DFT results

orthorhombic PbS (Cmcm), scheme: MBD-FI, parts: layers
functional: HSE06+TS (on r2SCAN+rVV10's structures)
exfoliation energy in HSE06+TS: 25.3 meV/Å²

brucite Mg(OH)$_2$, scheme: MBD-FI, parts: layers
functional: HSE06+TS (on r2SCAN+rVV10's structures)
exfoliation energy in HSE06+TS: 51.3 meV/Å²

orthorhombic GeS (Cmcm), scheme: MBD-FI, parts: layers
functional: HSE06+TS (on r2SCAN+rVV10's structures)
exfoliation energy in HSE06+TS: 29.8 meV/Å²

o-SiP, scheme: MBD, parts: layers
functional: HSE06+TS (on r2SCAN+rVV10's structures)
exfoliation energy in HSE06+TS: 21.6 meV/Å²

Ca5O4(OH)2 (P-3m1), scheme: MBD-FI, parts: layers
functional: HSE06+TS (on r2SCAN+rVV10's structures, with its gain from restacking)
exfoliation energy in HSE06+TS: 82.8 meV/Å²

CaHBr (P4/nmm), scheme: MBD-FI, parts: layers
functional: HSE06+TS (on r2SCAN+rVV10's structures)
exfoliation energy in HSE06+TS: 32.1 meV/Å²